DFT results

Q: What does r²SCAN on rescaled PBEsol geometries give for a freestanding 0.46-nm-diameter nanowire oriented along the [110] direction of platinum (No. 225) (alternative magnetic configuration, 3 atoms per period, site moments of up to 0.38 μ_B totaling 0.98 μ_B) (remark: functionals differ widely on its moments; its moments gain little, and may vanish with more k-points)?
A: The relative energy per cell of 3 atoms (reference spin state: largest moment 0.75 μB, sum of moments 2.06 μB) is 0.030 eV.